Computed values

Crystal	Space group	Functional	Remark	Formation energy from the elements [eV per atom]
In4N2PAs	Amm2	r2SCAN meta-GGA	-	-0.1
orthorhombic Hf2TiWAlN5	Imm2	DFT (PBEsol)	-	-1.4
orthorhombic Al5AgNi2	Imm2	AM05	doubtful: it includes the strain energy of another functional's geometry	-0.2
TlGaF6	R-3	HSE06 hybrid DFT	-	-2.3
orthorhombic In4Pt2LuY	Amm2	DFT (PBEsol)	-	-0.8
Sb5Se2	I4/mmm	optPBE-vdW	-	0.1
Mg7Li	P-6m2	MACE-MPA-0 (machine-learned potential)	-	0.0
orthorhombic La2NaO3H	Immm	HSE06 hybrid DFT	doubtful: it includes the strain energy of another functional's geometry	-2.4